Calculated properties

Within GGA-PBEsol, Ba2TaO4 in I4/mmm is found to have a ΔEf of -2.9 eV/atom.
Within HSE, AgMnS₂ (silver manganese sulfide) in P6₃/mmc, #194 (remark: doubtful: it includes the strain energy of another functional's geometry) is found to have a ΔEf of -0.3 eV/atom.
Within RPA@r2SCAN, AgGaO2 in P3m1 is found to have a ΔEf of -1.4 eV/atom.
Within OFR2, MoTaSi₂C₄ in P3m1, #156 (P3m1 ordered phase, 30% dissimilar pairs) (remark: doubtful: it includes the strain energy of another functional's geometry) is found to have a ΔEf of 0.1 eV/atom.
Within r²SCAN, intermetallic Cr₃Pt₅ in P4/mmm, #123 is found to have a ΔEf of -0.3 eV/atom.
iodide of Millon's base (Hg₂NI) was studied in HSE, where its ΔEf equals 0.2 eV/atom.
intermetallic Pd₃Cu₃Sn₂ in Pmmm, #47 was studied in TM (remark: doubtful: it includes the strain energy of another functional's geometry), where its ΔEf equals -0.4 eV/atom.
Within LAK, BaZrPd₂Sb₂ (barium zirconium palladium antimonide) in P3̄m1, #164 (remark: doubtful: it includes the strain energy of another functional's geometry) is found to have a ΔEf of -0.9 eV/atom.
Within GGA-PBEsol, GeSiO₄ in Cmmm, #65 is found to have a ΔEf of -2.3 eV/atom.
Hg3GeS2Se2 in Cmmm was studied in RPA@r2SCAN, where its ΔEf equals -0.1 eV/atom.
Within r2SCAN+D3(BJ)+SOC, ScSiSe3 in P-31m is found to have a ΔEf of -1.2 eV/atom.
Within r²SCAN, K₅HCl₄ in R3̄m, #166 is found to have a ΔEf of -1.8 eV/atom.